The reaction Si-H* + Hf(MeCp)2Me2 → Si-Hf(MeCp)2Me* + CH4 (Hf(MeCp)2Me2 = dimethylbis(methylcyclopentadienyl)hafnium) on H-terminated Si(100)-(2×1), one H per surface dimer atom (1.18 nm² cell) was studied in r2SCAN+rVV10, where its length of the new Hf-Si bond in the product equals 2.80 Å.